Simulation summary

(100)-oriented Ca2MgAsSb surface [Cmc21], film 4.4 angstroms in thickness by PET-OMat-S (machine-learned potential) → surface energy 0.64 J/m²
(11-20)-oriented BaAuGe surface [P-6m2], film 8.9 angstroms in thickness by HSE06 → density of states within about 0.2 eV of the Fermi level 0.823 states/eV per atom
RbLiPdF6 [P312] by HSE06 → theoretical smallest direct gap 4.773 eV
FeCoNi4 [Pmm2] by PBEsol → density of states within about 0.2 eV of the Fermi level 1.036 states/eV per atom, spin polarisation near the Fermi level -67.56 %, shear modulus (Hill average) 110.4 GPa, Young's modulus (Hill average) 284.7 GPa, largest spin moment on one atom 2.654 μB, Poisson's ratio (Hill average) 0.289
(010)-oriented NaLiTe surface [Pnma], film 11.4 angstroms in thickness by LDA → surface energy 0.50 J/m²
Ti2V4W3 [P-3m1], (10-10) surface, 11.3 Å film by HSEsol → theoretical band gap 0.00 eV
Co3Ni3In2 [Amm2] by optPBE-vdW → density of states within about 0.4 eV of the Fermi level 1.298 states/eV per atom, spin polarisation near the Fermi level -58.98 %, largest spin moment on one atom 1.381 μB
YHo2Cs3Se6 [C2/m] by PBEsol (remark: not the ground state) → density 5.723 g/cm³, mean distance to the nearest neighbour 3.029 Å, lattice constant a 7.264 Å, lattice constant b 12.58 Å, lattice constant c 8.549 Å, β of the conventional cell 106.5 °
In3Al3P5Sb [P3m1], substitutional lead on the aluminum site (site 2 of 3), on 1 of 12 sublattice sites by PET-OMAD-S (machine-learned potential) → substitution energy 1.71 eV
TaMn2B4 [Immm], (010) surface, 4.7 Å film by vdW-DF2 (remark: doubtful: it includes the strain energy of another functional's geometry) → surface energy 2.79 J/m²
W4Mo3CrC8 [Amm2], neutral molybdenum vacancy (site 3 of 3), 32-atom supercell by r2SCAN → mean outward shift of the defect site's first shell of neighbours 0.100 Å, largest shift of a host atom 0.109 Å
Pb3Cd3S4Se2 [Cm], In substituting for Cd (next to 4 S), 1 in 9 by r2SCAN → substitution energy 0.75 eV
TaW2SnS8 [Imm2], neutral lithium interstitial, 24-atom supercell by r2SCAN+rVV10 (remark: doubtful: the cells may differ in a second way, such as a distortion that only some of them made, so their differences needn't come from the stated change) → density of states within about 0.4 eV of the Fermi level 0.218 states/eV per atom
ordered K0.4Li0.6Br [C2/m] by HSE06 → formation energy -1.80 eV per atom
(100)-oriented HfCu4Zn4 surface [I4/mmm], film 16.8 angstroms in thickness by r2SCAN → surface energy 1.63 J/m²
TiIrCuAl [F-43m], substitutional platinum on the iridium site, on 1 of 8 sublattice sites by HSE06 (remark: doubtful: it includes the strain energy of another functional's geometry) → substitution energy -0.34 eV
Mg6In2N [Fm-3m], neutral antisite indium on the nitrogen sublattice, 72-atom supercell by TM → density of states within about 0.4 eV of the Fermi level 0.391 states/eV per atom
(100)-oriented MnNiP surface [P4/nmm], film 8.4 angstroms in thickness by HSE06 → magnetic moment 1.33 μB per atom
Mn2FeCo [I4/mmm], substitutional zinc on the manganese site, on 1 of 16 sublattice sites by PBEsol (remark: doubtful) → lattice constant a 3.476 Å, lattice constant c 6.949 Å, mean distance from the doped site to its 12 nearest neighbours 2.497 Å, change in volume per atom 2.748 %
TiRu4Ge3 [I4/mmm] by r2SCAN+SOC (remark: doubtful: it includes the strain energy of another functional's geometry) → formation energy -0.47 eV per atom
KTlCl2 [Fm-3m], (110) surface, 10.6 Å film by LDA → ionization energy 5.95 eV
(110)-oriented Fr2RbLuF6 surface [Fm-3m], film 13.6 angstroms in thickness by vdW-DF2 → electron affinity 2.53 eV
Zr2NbCN2 [I4/mmm] by r2SCAN-L → density of states within about 0.2 eV of the Fermi level 0.313 states/eV per atom
Ti5AlSb2 [C2/c] by TASK → density of states within about 0.4 eV of the Fermi level 0.752 states/eV per atom
SiSbTe2S [P1] by rev-vdW-DF2 → volume 29.5 Å³ per atom
TiMo3Se2Te6 [P3m1], neutral selenium vacancy (next to 3 Mo), 36-atom supercell by LDA → density of states within about 0.4 eV of the Fermi level 0.423 states/eV per atom
(001)-oriented CoAsTe surface [P213], film 8.9 angstroms in thickness by SCAN+rVV10 → electron affinity 4.72 eV
Y2Au3AgGa4 [P-4m2] by HISS → density of states within about 0.4 eV of the Fermi level 0.367 states/eV per atom
Ba3FeSb2O6 [P-3m1] by PBEsol (remark: not the ground state) → lowest optical phonon at the zone centre (negative if imaginary) 87.31 cm⁻¹
ordered In0.6Al0.4N [Imm2] by HSE12 → theoretical widest gap near the Fermi level 1.918 eV, theoretical gap between filled and empty levels 1.918 eV; vs experimental value: In0.6Al0.4N (alloy, P63mc): optical gap 2.3 eV (film, 298 K, apparent gap, high residual carrier concentration, optical transmittance)
YSc5Ga6O18 [P3] by HSE06 → volume 11.1 Å³ per atom
Zr2Sn [I4/mcm], (101) surface, 6.6 Å film by optB88-vdW (remark: doubtful: it includes the strain energy of another functional's geometry) → surface energy 1.60 J/m²